Simulation summary

Q: What does HSE06 ΔSCF on r2SCAN geometries give for the vacancy–Li complex (VZn–LiZn) in zinc selenide ZnSe (charge -1, atom: Se with 1 Se at 2.43 Å and 2 Zn at 2.49 Å, 1.9 Å from the defect) (remark: such values missed their lab check, which had only other elements)?
A: The ΔBE(Se 3d) vs. defect-free bulk is 0.31 eV.

Task: estimate the r2SCAN ΔSCF on HSE06+D3(BJ) geometries result for a Se atom (bonded to 1 O at 1.72 Å and 3 W at 2.49 to 2.54 Å; 1.7 Å from the defect's centre; 1.4 Å into the monolayer WSe2 from the interface) at an O dangling bond (backed by one Hf) (charge +1; 0.3 Å into the amorphous HfO2 from the interface) in a stack of a-HfO2/1L-WSe2 heterostructure (remark: atoms' shifts narrowly missed their lab check; one small model of the interface; includes a wider rearrangement of the stack; atoms move off their sites).
Answer: Se 3d CLS vs. the same atom with the defect absent 2.13 eV